Calculated properties

| Crystal | System | Theory | Remark | Result |
|---|---|---|---|---|
| amorphous InGaZnO<sub>4</sub> generated with a cooling rate of 270 K/ps | O atom (bonded to 2 Ga and 2 Zn at 1.99 to 2.19 Å), defect-free, quenched sample 6 | r2SCAN with semicore states | such values missed their lab check; a learned potential made the glass | C_Q (e²qQ/h) of ¹⁷O 2.39 MHz |
| amorphous indium gallium zinc oxide with an atomic ratio of In:Ga:Zn = 3:2:1 | O atom (bonded to 2 In and 1 Ga at 1.81 to 2.15 Å), defect-free, quenched sample 2 | r²SCAN | such values missed their lab check; a learned potential made the glass | C_Q (e²qQ/h) of ¹⁷O 4.15 MHz; quadrupolar asymmetry parameter η<sub>Q</sub> 0.10 |